According to vdW-DF-C09, a film with its surfaces parallel to the (010) planes of LaYIrGa (around 10 Å in thickness, indices relative to the ordered structure's axes, outermost Ga exchanged for Al) has a density of states within about 0.2 eV of the Fermi level of 0.822 states/eV per atom.
At the r2SCAN level, the (110) surface of V3Ag2 (space group I4/mmm) (6.4 Å film) shows a mean distance to the nearest neighbour of 2.538 Å, a distance between the film's outermost nuclei of 4.278 Å and a shortest distance between two atoms of 2.378 Å.
At the vdW-DF level, the AuAg8(100) surface (space group I4/mmm) (thickness t = 8.6 Å) shows a density of states within about 0.2 eV of the Fermi level of 0.305 states/eV per atom.
At the optPBE-vdW level, TaNb2Al (space group P4/mmm) shows a density of states within about 0.2 eV of the Fermi level of 0.661 states/eV per atom.
At the r²SCAN+D3(BJ)-ATM+SOC level, the La_Y[0] defect in LaYInGa (space group P4mm) (relative to the pure elements, supercell of 32 atoms) (remark: doubtful: it includes the strain energy of another functional's geometry) shows a formation energy of 0.19 eV.
At the r2SCAN level, the V2MoO6(100) surface (space group P42/mnm) (thickness t = 4.7 Å) shows a surface energy of 1.18 J/m2.
At the PBEsol level, Ge2SbTe4 (space group P-1) shows a density of states within about 0.4 eV of the Fermi level of 0.361 states/eV per atom.
According to PBEsol, NiPdAuZn (space group Pmmm) (remark: doubtful: the cell and its end members may not have kept one structure) has an energy of mixing from Ni2AuZn and Pd2AuZn in the P4/mmm structure of 4.010 meV/atom.